With r²SCAN, we obtain for an O atom (bonded to 3 In and 1 Zn; 2.52 Å from the defect) at an O vacancy holding one H (charge -1; as H on metal; the missing O was bonded to 2 In, 1 Ga and 1 Zn; nearest metals In at 2.1 Å, Ga at 2.1 Å, Zn at 2.2 Å, In at 2.3 Å and Zn at 3.3 Å) in glassy InGaZnO4 (remark: such values missed their lab check; a learned potential made the glass; it may ionize in a larger cell; metals trap two of the electrons, and in HSE06 such forms are almost never as stable as charge +1; the sign means little, as η is near 1) a quadrupole coupling C_Q of ¹⁷O of -1.06 MHz and a field-gradient asymmetry η of 0.98.